Computed values

BaF₂ (barium fluoride) [P6₃/mmc] by MS2 (remark: doubtful: it includes the strain energy of another functional's geometry) => energy relative to the fluorite structure 109.0 meV/atom
Ni2In-type SrF₂ [P6₃/mmc] by RPA@r2SCAN => energy relative to the fluorite structure 151.8 meV/atom
CaF₂ (calcium fluoride) [Pnnm] by r2SCAN => energy relative to the fluorite structure 82.95 meV/atom
PbF₂ (lead fluoride) [P4₂/mnm] by HSE06 (remark: doubtful: it includes the strain energy of another functional's geometry) => energy relative to the fluorite structure 56.47 meV/atom